Computed values

Formula & Symmetry & Case & Functional & Remark & Result & lab value \\
\hline
AuCu3-type Sn$_{3}$Th & Pm$\bar{3}$m & - & DFT (LDA) & doubtful: it includes the strain energy of another functional's geometry & energy of formation -0.51 eV per atom & - \\
trigonal AlAs$_{2}$Ga$_{2}$InN$_{2}$ & P3m1 & (1,1) superlattice & DFT (PBEsol) & - & density 5.415 g/cm³; mean distance to the nearest neighbour 2.150 Å; lattice constant a 3.602 Å; lattice constant c 12.53 Å; mean distance from Al to its nearest neighbour 1.894 Å; mean distance from In to its nearest neighbour 2.145 Å & - \\
GeScSbSe4 & - & sheet, two layers, turned 180°, Se over Se & HSEsol & doubtful: the step to a band edge, which was taken from another method's bands, may not hold here & ionization potential 5.04 eV & - \\
Al2SbBi & P-4m2 & - & PBE0 & doubtful: the k-mesh, or the interpolation on it, may be too coarse & calculated band gap 1.90 eV & - \\
monoclinic Cu$_{3}$Ir$_{2}$Ni$_{3}$ & P2/c & (2,2) superlattice & PET-OMat-S (machine-learned potential) & - & volume 12.4 Å³ per atom & - \\
Zn2Cd2S2TeSe & Fmm2 & 1 + 1 superlattice & DFT (PBEsol) & - & hole mass (harmonic mean over directions) 0.214 m_e & - \\
MnFePtNi & R3m & - & DFT (PBEsol) & not the ground state & energy of formation 0.08 eV per atom & - \\
monoclinic AlGa$_{3}$N$_{2}$PSb & Pm & (2,2) superlattice & DFT (r2SCAN) & - & density of states within about 0.4 eV of the Fermi level 0.135 states/eV per atom & - \\
monoclinic AsBiLi$_{2}$Mg$_{2}$ & P2$_{1}$/m & (2,2) superlattice & DFT (PBE) & - & density of states within about 0.4 eV of the Fermi level 0.130 states/eV per atom & - \\
monoclinic PdPtSSeTe$_{2}$ & Pm & (2,2) superlattice & PBE+D3(BJ) & - & density of states within about 0.4 eV of the Fermi level 0.363 states/eV per atom & - \\
triclinic Mg$_{2}$S$_{2}$SeTeZn$_{2}$ & P1 & (2,2) superlattice & DFT (PBE) & - & mean electron mass 0.18 electron masses & - \\
trigonal ordered Mg$_{0.5}$Cd$_{0.5}$Se & P3m1 & - & MACE-MPA-0+D3(BJ) (machine-learned potential) & - & energy of formation -0.91 eV per atom & - \\
orthorhombic InKOSe & Pmm2 & - & PBE+D3(BJ) & - & density of states within about 0.4 eV of the Fermi level 0.126 states/eV per atom & - \\
tetragonal Ru$_{2}$TaTi & P4/mmm & - & DFT (LDA) & doubtful & density of states within about 0.4 eV of the Fermi level 0.742 states/eV per atom & - \\
TiS2 & - & sheet & DFT (PBE) & doubtful & work function 5.72 eV & - \\
hexagonal AuSnY & P6$_{3}$mc & - & DFT (r2SCAN) & - & energy of formation -0.93 eV per atom & - \\
Re3Ir & I4/mmm & - & DFT (r2SCAN) & - & energy of formation -0.09 eV per atom & - \\
MoTe$_{2}$ & - & nanosheet, 180°-twisted bilayer, Te-on-Te stacking & r2SCAN+rVV10 & - & calculated band gap 1.17 eV & - \\
monoclinic ordered Hf$_{0.5}$Zr$_{0.5}$O$_{2}$ & Pc & - & DFT (PBEsol) & - & hole mass (harmonic mean over directions) 2.401 m_e & - \\
HfSSe & - & nanosheet, parallel bilayer, S-on-Hf stacking & PBE+D3(BJ) & doubtful & ionization potential 5.72 eV & - \\
hexagonal CHfNZr & P$\bar{6}$m2 & (4,4) superlattice & DFT (PBE) & - & density 9.888 g/cm³; mean distance to the nearest neighbour 2.283 Å; lattice constant a 3.230 Å; lattice constant c 21.99 Å; mean distance from N to its 6 nearest neighbours 2.326 Å; mean distance from C to its 6 nearest neighbours 2.308 Å & - \\
VGeO4 & P-421m & 2 + 2 superlattice & DFT (PBEsol) & - & density 5.405 g/cm³; mean distance to the nearest neighbour 1.902 Å; lattice constant a 4.430 Å; lattice constant c 5.873 Å; mean distance from V to its 6 nearest neighbours 1.917 Å; mean distance from Ge to its 6 nearest neighbours 1.904 Å & - \\
BN & - & nanosheet, two monolayers stacked with a 180° twist, nitrogen over hollow sites & hybrid DFT (HSE06) & doubtful: the step to a band edge, which was taken from another method's bands, may not hold here & calculated smallest direct gap 5.453 eV & - \\
GaSe & - & nanosheet & PBE+D3(BJ) & - & electron affinity 3.80 eV & - \\
monoclinic ordered NiSi$_{0.25}$Ge$_{0.75}$ & Pm & - & DFT (PBE) & - & lattice constant a 5.352 Å; lattice constant b 3.443 Å; lattice constant c 5.795 Å; density 7.476 g/cm³; mean distance to the nearest neighbour 2.337 Å; β of the conventional cell 90.00 ° & - \\
AlN & F-43m & - & GLLB-SC & - & calculated band gap 5.98 eV & band gap = 5.4 eV (zincblende, 298 K) \\
PtSSe & - & nanosheet, 180°-twisted bilayer, Se-on-Se stacking & DFT (LDA) & doubtful & ionization potential 6.04 eV & - \\
S$_{2}$Zr & - & nanosheet, bilayer, 180° twist, S above subsurface S & DFT (LDA) & doubtful & ionization potential 6.47 eV & - \\
NiOS & - & nanosheet, bilayer, 180° twist, O on top of S & rev-vdW-DF2 & - & lattice constant a 3.114 Å; mean distance to the nearest neighbour 1.891 Å; height between the outermost atoms 6.445 Å; spacing of the two layers' centres 4.280 Å & - \\
Ga3PAsSb & Imm2 & - & DFT (PBEsol) & - & energy of formation -0.23 eV per atom & - \\
monoclinic GeNiPtSi & Pm & (1,1) superlattice & PET-OMat-S (machine-learned potential) & - & bulk modulus 146 GPa & - \\
KSnP & P63mc & - & DFT (PBEsol) & - & volume 28.8 Å³ per atom & - \\